First-principles data

Calculations on a Zn atom (neighbours O at 1.90, 1.90, 2.04 and 2.19 Å; nearest metal Ga at 2.82 Å; 2.99 Å from the defect) at interstitial H (charge +1; as a hydroxyl; nearest metals Zn at 2.5 Å, Zn at 2.5 Å, In at 2.7 Å, Ga at 2.9 Å and Zn at 3.0 Å) in amorphous In-Ga-Zn oxide (In:Ga:Zn = 1:3:6) with DFT-r2SCAN (remark: such values missed their lab check; a learned potential made the glass; the structure isn't a minimum in HSE06) yield a nuclear quadrupole coupling constant C_Q of ⁶⁷Zn of -34.0 MHz and an asymmetry parameter of the nuclear quadrupole interaction of 0.65.
Calculations on cyclo[C(CC)CCHCHCHCH]* + * → cyclo[C(CC)CCCHCHCH]* + H* over Ru(10-15) with harmonic transition-state theory on rev-vdW-DF2 (remark: this method missed its lab check on barriers) yield a log10 kf(200 °C) in s⁻¹ of 7.7, a log10 kf(300 °C) in s⁻¹ of 8.7, a log10 kf(400 °C) in s⁻¹ of 9.4 and a log10(k_rev/s⁻¹) at 300 °C, per site at unit coverages of 7.5.
Calculations on Ru on Al's site in InAl7N8 (Cm) (an ordered alloy, on the 4b site with 4 N neighbours at a mean 1.90 Å, with chemical potentials relative to the elements of -0.97 eV for Ru and -3.06 eV for Al) with r2SCAN with HSE06 band edges (remark: not checked against measurements) yield a defect formation energy at the valence band maximum (q = +2) of 0.74 eV, a defect formation energy at the valence band maximum (q = +1) of 1.81 eV, a defect formation energy at the valence band maximum (q = 0) of 4.41 eV, a defect formation energy at the valence band maximum (q = -1) of 7.80 eV, a defect formation energy at the valence band maximum (q = -2) of 12.06 eV and a formation energy (EF = Eg/2) of 4.07 eV.
With HSE06 on r2SCAN geometries, we obtain for an H atom (neighbours In at 1.85 Å (which has 5 O), In at 2.13 Å (5 O); nearest O at 2.71 and 2.74 Å) at an O vacancy holding one H (charge +1; as H on metal; the missing O was bonded to 3 In; nearest metals In at 2.1 Å, In at 2.3 Å, In at 2.6 Å, In at 2.9 Å and In at 3.3 Å) in amorphous 5:1:6 indium-gallium-zinc oxide (remark: such values missed their lab check, which had only other elements; a learned potential made the glass) a nuclear quadrupole coupling constant C_Q of ²H of 0.054 MHz and an asymmetry parameter of the nuclear quadrupole interaction of 0.09.